With DFT (PBEsol), we obtain for ordered CsI0.5Br1.5 (Cm) an elastic Debye temperature of 82.38 K. Calculations on intermetallic PtCoCu2 (I-4m2) with EAM (force field) yield an elastic Debye temperature of 295.9 K.